Computed values

## Ir(acac)(CO)2(ads) → Ir(acac)(CO)(ads) + CO(ads) on Ir(111) at a precoverage of 23.0 B nm⁻², 1.61 nm² cell, acac: acetylacetonate
rev-vdW-DF2 results
remark: this method missed its lab check on clean surfaces' barriers; the layer has a lower arrangement that the search missed; the barrier may be far too high, as the path may not begin at the reactant's lowest pose; the surface itself rearranges; the search may have missed a lower arrangement of the layer; it binds differently on the clean surface
energy of the transition state less that on the clean surface, both relative to the gas: 0.67 eV

## the reaction Ru(dmpd)2* → Ru(dmpd)* + dmpd* on Ru(10-15) precovered with 5.9 O per nm², 1.69 nm² cell, dmpd: 2,4-dimethylpentadienyl
optB88-vdW//rev-vdW-DF2 results
remark: the same calculation in rev-vdW-DF2 missed its lab check on clean surfaces' barriers; the layer rearranges into a higher form than its reference, and a lower one may exist; the search may have missed a lower arrangement of the layer; only an estimate, as no saddle converged; it binds differently on the clean surface; DFT didn't follow the whole path; the clean surface's value is doubtful
energy of the transition state less that on the clean surface, both relative to the gas: 1.96 eV

## the reaction Mo(CH2CHCH2)Cp(CO)2* → Mo(CH2CHCH2)Cp(CO)* + CO* on Mo(321) precovered with 6.6 CO per nm², 1.67 nm² cell
r²SCAN+rVV10//rev-vdW-DF2 results
remark: the same calculation in rev-vdW-DF2 missed its lab check on clean surfaces' barriers; the saddle has no imaginary mode on a rigid slab; the clean surface was searched harder than the layer; the saddle is mainly another motion than the bond's breaking
energy of the transition state less that on the clean surface, both relative to the gas: 2.17 eV